First-principles data

At the r2SCAN+rVV10 with HSE06 band edges level, Rb2PtS2(011) with a TiSe(10-10) overlayer (remark: this method failed a lab check: a barrier's change between two metals on one substrate) shows a Φ_Bn of 1.81 eV and a Φ_Bp of 0.600 eV.

At the r2SCAN+rVV10 level, Ta2O5(111) on a SiO2(110) [I-42d] substrate shows a shortest film–substrate distance of 1.67 Å.

At the HSE06 with r2SCAN's spin-orbit shift level, a HfSSe/Mo0.5W0.5Se2 heterobilayer shows a computed E_g(Mo0.5W0.5Se2) of 1.76 eV and a computed E_g(HfSSe) of 1.41 eV.

At the r2SCAN+rVV10 level, BaCO3(101) on a ZnO(11-20) substrate, fit 2 shows a W_sep of 0.751 J/m2, a shortest film–substrate distance of 1.98 Å and an interfacial dipole shift of -1.22 eV.

According to r2SCAN+rVV10, Pt2Si(101) on a Ti3Ge(110) substrate has a W_sep of 3.31 J/m2, a shortest film–substrate distance of 2.40 Å and a work function difference (Pt2Si minus Ti3Ge) of 1.25 eV.

At the r2SCAN+rVV10 level, Cu(100) on an AgTcO4(001) substrate (remark: this method failed a lab check: work of separation) shows a W_sep of 1.44 J/m2.

According to r2SCAN+rVV10 with HSE06 band edges, Cu2CdGeTe4(001)/ZnAl2Te4(100) has a hole barrier from Cu2CdGeTe4 into ZnAl2Te4 of 1.79 eV and an electron barrier from ZnAl2Te4 into Cu2CdGeTe4 of 0.117 eV.

At the r2SCAN+rVV10 level, YPt2(111) on a SrZn2P2(0001) substrate (remark: this method failed a lab check: work of separation) shows a W_sep of 2.28 J/m2.

At the r2SCAN+rVV10 level, Li2AgSb(110) on a Si(110) substrate shows a W_sep of 1.51 J/m2, a shortest film–substrate distance of 2.53 Å and an interfacial dipole shift of -1.14 eV.

According to r2SCAN+rVV10 with HSE06 band edges, BaSiF6(11-20) with a LaSb(100) overlayer (remark: this method failed a lab check: a barrier's change between two metals on one substrate) has a Φ_Bn of 3.26 eV and a Φ_Bp of 7.06 eV.

According to r2SCAN+rVV10, ZnGeO3(0001) on a hexagonal MoS2(0001) substrate has a W_sep of 0.518 J/m2, a shortest film–substrate distance of 2.63 Å and an interfacial dipole shift of 0.530 eV.

According to r2SCAN+rVV10, a two-layer TiSeS slab (remark: this method failed a lab check: work of separation) has a work of separation W_sep of 0.321 J/m2.

At the r2SCAN+rVV10 level, YSi(010) on a Sb(0001) substrate shows a W_sep of 1.22 J/m2, a shortest film–substrate distance of 2.68 Å and a work function difference (YSi minus Sb) of -1.76 eV.

According to r2SCAN, TiFe6Ge6 (No. 191) has a shear modulus G of 89 GPa and an E-modulus of 222 GPa.

According to HSE06 + spin-orbit coupling, In0.125Ga0.875Sb/In0.5Al0.5As0.3125Sb0.6875, pseudomorphic on In0.375Al0.625Sb(001) has an electron barrier from In0.125Ga0.875Sb into In0.5Al0.5As0.3125Sb0.6875 of 0.282 eV, a hole barrier from In0.125Ga0.875Sb into In0.5Al0.5As0.3125Sb0.6875 of 0.364 eV, a computed E_g(In0.125Ga0.875Sb) of 0.118 eV and a computed E_g(In0.5Al0.5As0.3125Sb0.6875) of 0.764 eV.

At the HSE06 with r2SCAN's spin-orbit shift level, an In2Se3-up/PbI2 heterobilayer shows a computed E_g(PbI2) of 2.54 eV and a computed E_g(In2Se3-up) of 1.50 eV.